DFT results

surface reaction SiHN(CH3)2_ads → N(CH3)2_ads + SiH_ads at the Si/Ti-terminated (0001) surface of Ti5Si3 by rev-vdW-DF2 (remark: the program warned about an electronic state) → N–Si distance in the transition state, breaking bond 3.58 Å, ν‡ (magnitude of the imaginary frequency, fixed slab) 103 cm⁻¹, Bader charge on the adsorbate in the transition state (net) -1.22 e, zero-point energy correction to the forward activation energy -0.07 eV